When rhombohedral YLiS2 [R-3m, #166] is calculated with DFT-PBE, the Voigt–Reuss–Hill shear modulus is 28.36 GPa, the modulus of elasticity (Hill average) is 71.23 GPa, the elastic modulus C11 is 112.8 GPa, the elastic modulus C12 is 31.62 GPa and the elastic modulus C13 is 21.73 GPa.
We ran DFT-PBEsol on cubic AgLiSe [F-43m, #216] (cell parameters taken from LiAgS) and found that its Voigt–Reuss–Hill shear modulus is 16.79 GPa, its modulus of elasticity (Hill average) is 47.52 GPa, its elastic modulus C11 is 112.2 GPa, its elastic modulus C12 is 83.99 GPa and its elastic modulus C44 is 18.87 GPa.